DFT results

a vacuum-separated Hf₀.₅Zr₀.₅O₂ (100) slab containing 6 cation planes and constructed from the non-centrosymmetric orthorhombic structure (space group Pca2_1) (3 H₂O adsorbed for every 26 Å² of each face, alternately stacked Hf and Zr planes, polar direction parallel to c) was studied in LDA on r2SCAN+rVV10 geometries (remark: not checked against measurements), where its relative energy ΔE taking the bulk m-phase (P21/c) and isolated H₂O at 0 K as zero equals -237.9 meV per cation and its parent bulk phase energy with the monoclinic (P21/c) bulk set to zero equals 43.3 meV per cation.

A ruthenium interstitial (Ruᵢ) in α-aluminium oxide (No. 167) (net spin moment: 1 μB for charge +3, 0 μB for charge +2, metastable defect configuration for charge +3) was studied in HSE06 (remark: such barriers missed their lab check, and real ones can be far lower), where its height of the crossing point above the initial-state minimum in the configuration coordinate diagram, hole capture at q = +2 equals 0.10 eV and its nonradiative hole capture barrier in the Marcus approximation, charge state +2 before capture equals 0.09 eV.

the first transition state in the aqueous cleavage of the Si-N bond of Si(OH)3-NHSiH3 (a cluster model of silicon nitride) by HF with H3PO4 (3 further explicit waters, etchant at 1 mol/L, its parts already together, associative path; at this point: Si-F forms) was studied in B3LYP-D4/C-PCM, where its length of the Si–N bond to the leaving group equals 1.873 Å, its imaginary frequency (absolute value) equals 252 cm^-1, its Si···F distance for the bond being formed equals 2.346 Å and its angle between the forming bond and the leaving-group bond equals 173 degrees.

the ligand-exchange channel of the gas-phase TiBr₄ + SiH₃N(CH₃)₂ reaction leading to Ti(N(CH₃)₂)Br₃ + SiH₃Br was studied in ωB97X-D3(BJ), where its S(products) − S(reactants) at 298 K and 1 bar equals 7.5 J/(mol K) and its ΔZPE_rxn equals -1.1 kJ/mol.

Within r2SCAN-D4//ωB97X-D3(BJ), the gas-phase dissociative ionization e⁻ + TiF4(NMe3) → TiF4 + NMe3⁺ + 2 e⁻ (remark: not checked against measurements) is found to have a thermochemical threshold at 0 K of 8.43 eV.

polar orthorhombic (Pca21) Hf₀.₅Zr₀.₅O₂ (ε = +2% (biaxial), (111) film, Hf₁₆Zr₁₆O₆₄ SQS supercell, uniform P reversal, oxygen moving across the cation planes via a Pbcm structure) was studied in r2SCAN+rVV10, where its mean anion shift relative to the cation sublattice equals 0.743 Å and its effective charge of an anion over its travel equals -2.04 e.

FeB-type TiSi(010) / 7.7 F atoms nm⁻² / FeB-type TiSi(010) (bottom-up layer sequence, 0° between close-packed rows) was studied in PBEsol + Landauer transport (remark: the same calculation in r2SCAN missed its lab check on sharp joins of pure metals; an idealized interface), where its resistance-area product equals 6.08 fΩ m², its mean electron reflection probability equals 61.1 % and its areal Landauer conductance equals 0.1005 ×10¹⁵ S/m².

The 12 Zn atoms in amorphous mixed oxide of indium, gallium and zinc in the atomic proportions 4:1:1 (no defects, quench #4) was studied in r2SCAN with semicore states (remark: such values missed their lab check; a learned potential made the glass), where its mean absolute C_Q(⁶⁷Zn) (all sites) equals 22.7 MHz, its mean absolute ⁶⁷Zn C_Q of the 6 ZnO4 sites equals 24.8 MHz and its mean absolute ⁶⁷Zn C_Q of the 6 ZnO5 sites equals 20.6 MHz.

Within transition-state theory on rev-vdW-DF2//r2SCAN+rVV10, the etch step *MoF3 + *F → MoF4(g) (the Mo is an adatom, and takes F from the terrace) on (110) surface of molybdenum carrying 0.9 F per nm² on the terrace (cell area 1.12 nm²) (remark: not checked against measurements; a structure isn't fully relaxed; the path was followed in a higher electronic state; the products lie above the transition state) is found to have a log10 k for crossing the barrier at 25 °C (k in s⁻¹) of 5.4, a log10 k for crossing the barrier at 250 °C (k in s⁻¹) of 8.5 and a log10 k for crossing the barrier at 600 °C (k in s⁻¹) of 10.2.

the gas-phase dissociation mmp⁻ → CH3OCH2C(CH3)2⁻ (as loosely held pieces) + O (parent molecule: 1-methoxy-2-methyl-2-propoxyl radical) was studied in ωB97M-V//ωB97X-D3(BJ) (remark: not checked against measurements), where its D(0 K) equals 4.86 eV.

wurtzite AlN alloyed with Sc at 16.7% of the cation sites (Al₄₀Sc₈N₄₈ SQS (one configuration), (0001) film strained biaxially by +2%, homogeneous +P to -P or reverse switching through the layered hexagonal structure) was studied in r2SCAN+rVV10 (remark: not checked against measurements), where its ΔEsw (switching barrier) equals 194.4 meV per formula unit and its relative energy of the reversed state (initial state = 0, dopants not redistributed) equals 0.8 meV per formula unit.

A nitrogen interstitial paired with a hydrogen interstitial (Nᵢ–Hᵢ) in 4H-carborundum (4H polytype, charge +1, Cs symmetry, local vibrational mode: the 2nd highest of 5, a bend or wag of H across its bond to C) was studied in r2SCAN, where its harm. freq. equals 1535 cm^-1, its harmonic frequency with the defect's H replaced by D equals 1154 cm^-1, its harmonic wavenumber after ¹⁴N → ¹⁵N isotopic substitution at the defect N atom equals 1531 cm^-1 and its harmonic LVM frequency ω with ¹³C instead of ¹²C at one C neighbor 1.09 Å from the defect H atom equals 1533 cm^-1.

Within r2SCAN+rVV10, a single Ir atom adsorbed on the Cu(110) surface at a biaxial tensile strain of 1.5% is found to have a shortest distance to an Cu atom at the transition state of the lowest-barrier hop of 2.36 Å, an elevation above the unadsorbed surface's outermost atom at the activated state of the easiest hop of 1.04 Å, a q_Bader(TS), lowest-barrier hop of -0.57 e and an unsigned Hirshfeld spin moment of the adatom in the transition state for the easiest hop of 0.00 μ_B.

Within ωB97X-D3(BJ), gaseous MoOCl(NEtMe)⁻ (doublet, anion of: chloro(ethylmethylamido)oxomolybdenum) is found to have a stockholder (Hirshfeld) charge on Mo of 0.26 e, a stockholder (Hirshfeld) charge on O of -0.46 e, a stockholder (Hirshfeld) charge on Cl of -0.42 e, a Hirshfeld charge on the NEtMe ligand of -0.38 e, a Hirshfeld spin population ρ_spin(Mo) of 0.89 and a Hirshfeld spin population ρ_spin(O) of -0.01.

Within DD-r2SCAN, Mo on Zr's site in monoclinic ZrO2 (P21/c) (net spin 1 μB at charge +1 and 2 μB at charge 0) (remark: such barriers missed their lab check, and real ones can be far lower) is found to have a Marcus barrier for electron capture in charge state +1 of 1.01 eV.

Within r2SCAN+rVV10, one Pd atom on free-standing monolayer 1H-MoS2 with a vacancy of one Mo and three of its S neighbours (cut from the upper face) (where it lands from above, in a periodic sheet of 77 atoms) is found to have an ε_HOMO relative to E_vac on the atom's side of -5.79 eV and a LUMO level, with the atom-side vacuum level as zero of -5.42 eV.

Within CCSD(T)//PBE0-D3(BJ), the gas-phase reaction Sn(CH2tBu)Cl3 → SnCl3 + CH2tBu is found to have an enthalpy of bond dissociation at 298 K of 289.1 kJ/mol.

a short-circuited TaN(111)/Al₀.₇₅Y₀.₂₅N(0001)/TaN(111) capacitor with a wurtzite film and N-terminated electrodes (t = 8 cation layers, cation-ordered alloy (minority species in zigzag chains), TaN (B1) strained to lattice-match the film, abrupt monodomain model, P directed away from this interface) was studied in r2SCAN+rVV10 (remark: not checked against measurements; the electrode is strained by up to 7.8%; an electrode reconstructed), where its distance between the film's outermost cation plane and the first electrode plane equals 2.93 Å, its out-of-plane buckling of the electrode's atomic layer adjacent to the film equals 0.16 Å, its areal Bader charge density of the nearer half of the electrode equals 2.07 e/nm², its average net charge on the film's outermost nitrogen atoms from Bader analysis equals -2.09 e and its largest outward offset of the film's N from its terminal cation layer equals 0.55 Å.

The band of the antisymmetric C-H stretch of CH3 bonded to Si (6 modes per cell) at the reacting site after the step SiMe3(NMe2) → SiMe3* + NMe2* on bare monoclinic HfO2(-111) (1.3 nm² cell) was studied in rev-vdW-DF2 (remark: the product may have lower forms), where its bond length averaged over the stretching bonds equals 1.103 Å.

the gas-phase dissociative ionization e⁻ + MoCp(OH) → MoCp⁺ + OH + 2 e⁻ was studied in B2GP-PLYP-D3(BJ)//ωB97X-D3(BJ) (remark: not checked against measurements), where its thermochemical threshold at 0 K equals 11.15 eV.

calcium difluoride (CaF₂) (No. 225) (CaF2-type, under uniaxial tensile stress along [100]) was studied in r2SCAN (remark: past the first instability in r2SCAN), where its frequency of the softest non-translational phonon mode in a small supercell under 12.5% tensile strain (negative values denote imaginary modes) equals -2.24 THz, its frequency of the softest non-translational phonon mode in a small supercell under 15% tensile strain (negative values denote imaginary modes) equals -3.25 THz, its frequency of the softest non-translational phonon mode in a small supercell under 17.5% tensile strain (negative values denote imaginary modes) equals -4.09 THz, its frequency of the softest non-translational phonon mode in a small supercell under 27.5% tensile strain (negative values denote imaginary modes) equals -6.41 THz and its frequency of the softest non-translational phonon mode in a small supercell under 42.5% tensile strain (negative values denote imaginary modes) equals -8.31 THz.

Within r2SCAN, an In atom (bonded to 5 O and 1 H; to 5 O without the defect; 2.06 Å from the defect) at interstitial H (charge -1; as H on metal; nearest metals In at 1.9 Å, In at 2.1 Å, In at 2.8 Å, In at 2.8 Å and Zn at 2.9 Å) in amorphous InGaZnO4 of low density (4.75 g/cm³) (remark: such values missed their lab check, which had only other elements; a learned potential made the glass; the structure isn't a minimum in HSE06; usually not the lowest form at this charge) is found to have a ¹¹⁵In quadrupole coupling C_Q (eQV_zz/h) of 214 MHz and an EFG asymmetry parameter η of 0.64.

Within PBEsol on r2SCAN+rVV10 geometries, Al/Ta co-substituted rutile TiO₂ (2 Al and 2 Ta per 8 f.u., each replacing one Ti) (lowest arrangement found, stress-free, space group Imma, the ideal rutile cell's axes a ≤ b) (remark: this method missed its lab check) is found to have an ε∞,aa of 5.74, an ε^∞_bb of 5.74 and an optical-frequency dielectric constant for E ∥ c of 6.75.

An O atom (neighbours Ga at 1.87 Å (which has 4 O), In at 2.05 Å (4 O), In at 2.22 Å (6 O); 2.31 Å from the defect) at an O vacancy holding one H (charge +1; as H on metal; the missing O was bonded to 3 In and 1 Ga; nearest metals In at 1.9 Å, In at 2.5 Å, In at 2.6 Å, Ga at 2.7 Å and Zn at 3.0 Å) in amorphous mixed oxide of indium, gallium and zinc in the atomic proportions 1:2:1 was studied in r2SCAN ΔSCF (remark: not checked against measurements; a learned potential made the glass; includes a lasting rearrangement of the glass; without the cell's charged background, about 0.2 eV higher per unit of positive charge), where its O 1s core-level binding energy shift relative to the O average in the defect-free film equals 0.22 eV.